Computed values

HSE06 on r2SCAN geometries run on non-crystalline Ga2O3, Ga atom (bonded to 4 O at 1.79 to 1.97 Å), sample 2, generated by quenching, no defect introduced (remark: such values missed their lab check; a learned potential made the glass) finished: nuclear quadrupole coupling constant C_Q of ⁷¹Ga = 36.2 MHz
rev-vdW-DF2 run on O-transfer step from adsorbed IrO2 to the Ir(111) surface, IrO2* → IrO* + O* (remark: this method missed its lab check) finished: intrinsic activation energy of the surface step, from the adsorbed reactant = 0.63 eV
r2SCAN with HSE06 band edges run on rutile tin dioxide (P42/mnm), Cl replacing O (remark: a further charge may be stable; this method missed its lab check) finished: upper limit of the stable charge-state range = 1 e, lowest value of q among the stable charge states = 0.00 e
ωB97X-D3(BJ) run on gaseous Se(vinyl)Cl⁺, doublet, cation of: chloro(vinyl)selenium finished: Se–C distance (center to ligand) = 1.838 angstrom, interatomic distance d(Se-Cl) = 2.078 angstrom, ∠C–Se–Cl = 101 deg